Calculated properties

| Formula | Space group | System | Theory | Remark | Result |
|---|---|---|---|---|---|
| Sr4Pt2Cd6Al7Ga | I-42m | - | r2SCAN+SOC | doubtful | DOS within ~0.4 eV of E<sub>F</sub> 0.404 states/eV per atom |
| ordered Sn<sub>0.3</sub>Ge<sub>0.6</sub>Si<sub>0.1</sub> | Cm, monoclinic | Al<sub>Ge</sub> (site 2 of 6), 1 of 18 replaced | optPBE-vdW | - | DOS within ~0.4 eV of E<sub>F</sub> 0.167 states/eV per atom |
| RhPtGe | F-43m | - | hybrid DFT (HSE06) | - | DOS within ~0.4 eV of E<sub>F</sub> 0.277 states/eV per atom |
| La<sub>2</sub>CoPdC | P4/mmm, tetragonal | - | DFT-PBEsol | - | DOS within ~0.4 eV of E<sub>F</sub> 0.531 states/eV per atom; shear modulus (VRH average) 37.35 GPa; aggregate Young's modulus Y (VRH) 100.2 GPa; single-crystal elastic constant C11 181.8 GPa; single-crystal elastic constant C12 63.39 GPa; single-crystal elastic constant C13 40.24 GPa |
| Ti<sub>3</sub>Cu<sub>2</sub>Al | P4/mmm, tetragonal | neutral Ti<sub>Al</sub>, supercell of 24 atoms | AM05 | - | DOS within ~0.4 eV of E<sub>F</sub> 1.159 states/eV per atom |
| CrPt<sub>6</sub>Ni | P4/mmm, tetragonal | neutral V<sub>Cr</sub>, supercell of 32 atoms | DFT (r2SCAN) | - | DOS within ~0.4 eV of E<sub>F</sub> 1.165 states/eV per atom; spin polarization ratio near the Fermi energy -0.26 %; total spin moment m<sub>s</sub> of the cell 14.95 μ_B; maximum local spin moment 3.132 μ_B |
| Zr<sub>2</sub>Si | I4/mcm, tetragonal | - | SG4 | - | DOS within ~0.4 eV of E<sub>F</sub> 0.600 states/eV per atom |
| Sr2IrNi | R3m | Pd substituting for Ir, 1 in 7 | DFT-PBEsol | - | DOS within ~0.4 eV of E<sub>F</sub> 1.053 states/eV per atom |